{"formula": "MgZnSb₂O₇", "sg": "C2, #5", "xc": "r2SCAN+D3(BJ)-ATM", "formation energy per atom [eV/atom]": -1.7}